DFT results

cubic titanium hydride was studied in DFT (LDA) (remark: doubtful: the average over energy may be far from the value at the Fermi level itself, and can even change the other way), where its D(E) averaged from about 0.2 eV below to about 0.2 eV above EF equals 0.582 states/eV per atom.

Germanium on the aluminum site (site 2 of 2) in ordered In0.5Al0.5Sb (space group R3m) (1-in-8 replacement) was studied in DFT-PBEsol, where its substitutional energy equals 0.90 eV.

S substituting for Se in tetradymite-type Sb2SeTe2 (space group R-3m) (1 in 13) was studied in rVV10, where its computed ε(lowest unoccupied) − ε(highest occupied) equals 0.105 eV.

Within SCAN, Sc4Te5Se (space group C2) (remark: doubtful: it includes the strain energy of another functional's geometry) is found to have a formation enthalpy of -1.42 eV per atom.

Within DFT-HSE06, the SrTe2 (100) surface (space group I4/mcm) (13.8 Å thin film) is found to have an E_vac − E_VBM of 5.02 eV.

Within MACE-MPA-0 (machine-learned potential), the ZnAlNO (100) surface (space group Pca21) (13.7 Å thin film) is found to have a surface energy σ of 1.49 J/m^2.

Within DFT-r2SCAN, a neutral manganese vacancy in MnCoGa2 (space group P4/mmm) (supercell size: 32 atoms) (remark: doubtful) is found to have a D(E) averaged from about 0.4 eV below to about 0.4 eV above EF of 0.520 states/eV per atom, a DOS spin polarization near EF of -14.77 %, a total magnetization of the cell of 17.9 Bohr magnetons and a largest atomic spin magnetic moment of 3.544 Bohr magnetons.

Within DFT-r2SCAN, Nb2Ni3Al (space group P63/mmc) is found to have a single-crystal elastic constant C33 of 365.2 GPa, a single-crystal elastic constant C44 of 79.54 GPa, a Poisson's ratio from the Hill-averaged bulk and shear moduli of 0.290, a longitudinal acoustic velocity (polycrystalline average) of 6.449 km s⁻¹, a transverse wave speed cT in a polycrystalline solid of 3.506 km s⁻¹ and a Debye temperature (elastic) of 491.6 K.

Within HSE12, BaPt2GeBi (space group P21/m) is found to have a D(E) averaged from about 0.2 eV below to about 0.2 eV above EF of 0.263 states/eV per atom.

A neutral fluorine vacancy (site 1 of 2) in PbGe2F6 (space group C2/m) (supercell size: 36 atoms) was studied in DFT-HSE06 (remark: doubtful), where its computed largest energy gap near the Fermi level equals 1.695 eV.

Within r2SCAN+SOC, the Ag3SeF2 (010) surface (space group Immm) (10.3 Å thin film) is found to have a surface energy σ of 0.34 J/m^2.

Within DFT-HSE06, MgCdZnS3 (space group Imm2) is found to have a computed lowest direct bandgap of 3.064 eV.

Yttrium on the scandium site (5-fold site) in Sc8Ru2Al (space group Cm) (1-in-24 replacement) was studied in rev-vdW-DF2, where its D(E) averaged from about 0.4 eV below to about 0.4 eV above EF equals 0.882 states/eV per atom.

Ba2Pd2Se3S (space group Pm) was studied in DFT-r2SCAN, where its polycrystalline shear modulus in the Voigt-Reuss-Hill approximation equals 17.33 GPa, its VRH-averaged elastic modulus E equals 45.43 GPa, its ΔE_mix vs. Cmcm BaPdS2 and Cmcm BaPdSe2 equals 5.151 meV atom⁻¹, its Poisson's ratio from the Hill-averaged bulk and shear moduli equals 0.311, its longitudinal acoustic velocity (polycrystalline average) equals 3.355 km s⁻¹ and its transverse wave speed cT in a polycrystalline solid equals 1.758 km s⁻¹.

A (100) film of Pd4AgSn (about 8 Å thick (on the ordered crystal's own axes), with Cu for the outermost Pd) was studied in HSE12, where its computed band gap Eg equals 0.00 eV.

the RhPt2Al4 (0001) surface (space group R-3m) (13.7 Å thin film) was studied in optB88-vdW, where its E_vac − EF equals 4.45 eV.

A neutral gallium vacancy (site 2 of 5) in InGa5N5Sb (space group P3m1) (supercell size: 36 atoms) was studied in DFT-r2SCAN, where its D(E) averaged from about 0.4 eV below to about 0.4 eV above EF equals 0.107 states/eV per atom.

Within HSE03, an atomically thin sheet of InSbSe (space group Cm) (thickness of 2 layers) is found to have a computed band gap Eg of 1.40 eV.

Within MS-B86bl, the Sr4SnP (101) surface (space group P4/mmm) (4.4 Å thin film) is found to have a D(E) averaged from about 0.2 eV below to about 0.2 eV above EF of 0.648 states/eV per atom.

Mn2HfSnO6 (space group R3) was studied in HISS, where its computed largest energy gap near the Fermi level equals 4.588 eV, its computed ε(lowest unoccupied) − ε(highest occupied) equals 4.588 eV and its largest atomic spin magnetic moment equals 4.388 Bohr magnetons.

Within DFT-HSE06, a neutral zirconium vacancy (site 2 of 2) in Hf4Zr3C7 (space group R-3m) (42-atom cell, chemical potentials of the pure elements) (remark: doubtful: it includes the strain energy of another functional's geometry) is found to have a formation enthalpy of 10.91 eV.

the Cs2PbZn2S4 (010) surface (space group C2/m) (6.1 Å thin film) was studied in HSE03+SOC, where its computed band gap Eg equals 2.14 eV.

Ni substituting for Co in CoAuSn2 (space group P-3m1) (1 in 9) was studied in DFT-PBEsol, where its D(E) averaged from about 0.4 eV below to about 0.4 eV above EF equals 0.577 states/eV per atom.

Within SG4, the Ta3Mo8 (001) surface (space group C2/m) (11.9 Å thin film) is found to have a D(E) averaged from about 0.2 eV below to about 0.2 eV above EF of 0.783 states/eV per atom.